Simulation summary

Q: What does DFT (r2SCAN) give for BiCuO$_6$Te (P2/c)?
A: The crystallographic density D$_x$ is 6.59 g/cm³.

Task: estimate the DFT (r2SCAN) result for AgGe$_2$O$_7$Zr (C2).
Answer: crystallographic density D$_x$ 5.16 g/cm³

Q: What does DFT (r2SCAN) give for Al$_4$AuFe$_3$ (P4/mmm)?
A: The crystallographic density D$_x$ is 7.47 g/cm³.

Task: estimate the DFT (r2SCAN) result for CaFMgNbO$_4$ (C2/c).
Answer: crystallographic density D$_x$ 3.75 g/cm³

Q: What does DFT (r2SCAN) give for Ag$_2$AsMnS$_4$ (I$\bar{4}$)?
A: The crystallographic density D$_x$ is 4.35 g/cm³.

Q: What does r²SCAN+rVV10 give for Br$_7$In$_4$ (R$\bar{3}$m)?
A: The crystallographic density D$_x$ is 4.50 g/cm³.

Q: What does DFT (r2SCAN) give for Ga$_6$Gd (P4/nbm)?
A: The crystallographic density D$_x$ is 7.17 g/cm³.

Q: What does DFT (r2SCAN) give for BaTaH7 (P21)?
A: The crystallographic density D$_x$ is 5.60 g/cm³.

Task: estimate the DFT (r2SCAN) result for LiNb$_{13}$O$_{33}$ (C2/m).
Answer: crystallographic density D$_x$ 4.37 g/cm³

Q: What does DFT (r2SCAN) give for tau-boride B$_6$Co$_{21}$Hf$_2$?
A: The crystallographic density D$_x$ is 9.45 g/cm³.

Q: What does DFT (r2SCAN) give for InKMo$_2$O$_8$ (Pnma) (remark: elastically unstable)?
A: The crystallographic density D$_x$ is 4.11 g/cm³.

Task: estimate the DFT (r2SCAN) result for ψ-Au$_3$In$_2$ (remark: elastically unstable).
Answer: crystallographic density D$_x$ 12.9 g/cm³